- hydroxylated α-cristobalite SiO2(101) surface with a single-silanol density of 4.9 OH/nm², etch step (*O)2SiF2 + H2O(g) → (*O)SiF2(OH) + *OH (H2O breaking the Si-O back bond; once the site has reacted with 1 HF), A = 1.63 nm² per surface cell: r2SCAN+rVV10 ΔZPE of activation from the adsorbed state -0.11 eV, ΔZPE of the transition state relative to the separated reactants 0.00 eV, ZPE contribution to the adsorption energy of the unreacted adsorbed state 0.1 eV, zero-point energy correction to the reaction energy, from separated reactants to product 0.10 eV
- H-terminated Si(110), reaction Si3H8(g) + H* → SiH3* + Si2H6(g) (exchange with a surface group; the molecule's Si atom gives one of its own H atoms to the leaving group, and takes the surface's) at a surface Si atom, lateral cell area of 1.25 nm²: r2SCAN+rVV10 zero-point vibrational energy (ZPVE) correction to the barrier height, measured from the adsorbed state -0.03 eV, ZPE(TS) − ZPE(separated reactants) -0.01 eV, change in the pre-reaction adsorption energy on including ZPE 0.02 eV, ZPE(separated products) − ZPE(separated reactants) 0.00 eV